Calculated properties

- bare monoclinic HfO2(-111) slab, one impact of a neutral 25 eV Cl atom, incident along the normal, aimed at a point 0.1 Å from the highest Hf atom, on a line that passes 1.69 Å from O at the top and 0.10 Å from Hf 0.9 Å below the top, slab at 0 K: r2SCAN+rVV10 on r2SCAN geometries (remark: not checked against measurements; one trajectory, not a mean; too near zero to tell its sign) net energy change of the relaxed slab plus any departed species at rest, relative to the pristine slab and the free projectile 0.14 eV
- Br/Si(100)-(2×1) (two Br per dimer, one on each atom), one impact of a neutral 25 eV Ar atom, incident along the normal, aimed at a point 0.1 Å from the highest Si atom, on a line that passes 0.77 Å from Br 2.1 Å above the top and 0.10 Å from Si at the top, slab at 0 K: r2SCAN+rVV10 on r2SCAN geometries (remark: not checked against measurements; one trajectory, not a mean) net energy change of the relaxed slab plus any departed species at rest, relative to the pristine slab and the free projectile 3.79 eV